First-principles data

| formula | symmetry | method | result |
|---|---|---|---|
| orthorhombic Rb3(O2)F2 | Immm, no. 71 | r²SCAN shifted to the HSE06 gap | n (E ∥ a, λ = 589 nm) 1.42; real part of the refractive index for E ∥ b at 589 nm 1.43; refractive index n in the crystallographic c direction at λ = 589 nm 1.51 |
| hexagonal Sc6Mn5Al7 | P63/mcm, no. 193 | r2SCAN | formation energy per atom -0.44 eV/atom |
| K2MgU3O11 | R-3c | r2SCAN | convex hull distance ΔE_hull 0.0 meV/atom; cohesive energy 6.14 eV/atom; D_calc 6.74 g/cm^3; formation energy per atom including spin-orbit coupling -3.174 eV/atom |
| Cu2HgSiTe2Se2 | Fmm2 | r²SCAN+rVV10 | tellurium 5s band centre (filled states only, valence band top at zero) -11.81 eV; Te 5p PDOS per atom integrated over occupied states 4.5; tellurium 5p band centre (filled states only, valence band top at zero) -3.31 eV; Se 4p PDOS per atom integrated over occupied states 4.7; selenium 4p band centre (filled states only, valence band top at zero) -3.78 eV |
| tetragonal Sr2Ag4InGe3 | P-4m2, no. 115 | r2SCAN | formation energy per atom -0.30 eV/atom |
| monoclinic MnInTeO6 | Pc, no. 7 | HSE06 | computed bandgap energy 2.28 eV |
| Ba2BiSbSe5 | Cmc21 | r²SCAN+rVV10 | Bader volume averaged over Ba sites 27.7 Å^3; Bader volume averaged over Bi sites 24.7 Å^3; Bader volume averaged over Sb sites 25.7 Å^3; Bader volume averaged over Se sites 34.7 Å^3 |
| tetragonal YMg2Ni2 | I4/mmm, no. 139 | r2SCAN | ρλ figure of merit along the worst transport axis 12.0 ×10⁻¹⁶ Ω m² |